Computed values

Y4CON2 [I4/mmm], (001) surface, ending in Y2N2 over Y2CO and, on the other side, ending in Y2CO over Y2N2 by DFT (r2SCAN) => avg. surface energy γ_s 1.10 J/m2, mean direction-averaged surface stress (tensile positive) 2.4 N/m
CdZnSi₂As₄ [No. 82], (001) surface plane, terminated by half a plane of As, with ZnSi beneath and, on the other side, terminated by half a plane of As, with CdSi beneath by DFT (r2SCAN) => avg. surface energy γ_s 0.93 J/m2, lowest empty surface level below the bottom of the conduction band 0.45 eV, mean direction-averaged surface stress (tensile positive) 1.2 N/m
Sc4RuCu2Ga [R-3m], (0001) surface, ending in Cu over Sc and, on the other side, ending in Sc over Ru by DFT (r2SCAN) => avg. surface energy γ_s 1.57 J/m2, mean direction-averaged surface stress (tensile positive) 1.3 N/m
LaAu₂Si₂ [No. 139], (101) surface plane, Au-terminated, with Si beneath and, on the other side, La-terminated, with Au beneath by DFT (r2SCAN) => avg. surface energy γ_s 1.20 J/m2, mean direction-averaged surface stress (tensile positive) 1.7 N/m
Zr₄Al₃C₆ [No. 194], (101̄0) surface plane, Zr₄C₂-terminated, with Zr₂Al₃C₅ beneath and, on the other side, Zr₂Al₃C₅-terminated, with Zr₂Al₃C₅ beneath by DFT (r2SCAN) => avg. surface energy γ_s 3.39 J/m2, mean direction-averaged surface stress (tensile positive) -0.8 N/m
Nb₄Fe₂N [No. 227], (110) surface plane, terminated by half a plane of Fe, with 2 Nb beneath and, on the other side, terminated by half a plane of Fe, with Nb₃Fe₂N beneath by DFT (r2SCAN) => avg. surface energy γ_s 2.69 J/m2, mean direction-averaged surface stress (tensile positive) 2.6 N/m
Rh3Se8 [R-3], (11-20) surface, ending in RhSe2 over Se and, on the other side, ending in Se over Se and Rh2Se2 by DFT (r2SCAN) => avg. surface energy γ_s 0.73 J/m2, mean direction-averaged surface stress (tensile positive) 0.6 N/m
Hf₄TiC₅ [No. 87], (100) surface plane, TiC-terminated, with HfC beneath and, on the other side, HfC-terminated, with HfC and HfC beneath by DFT (r2SCAN) => avg. surface energy γ_s 2.57 J/m2, mean direction-averaged surface stress (tensile positive) 1.2 N/m